DFT results

Task: estimate the r2SCAN+rVV10 result for Se5 W1 (space group P-1).
Answer: volume 26.8 Å³ per atom